In2Si2O7 (C2/m) was studied in hybrid DFT (HSE06), where its calculated bandgap energy equals 4.8 eV.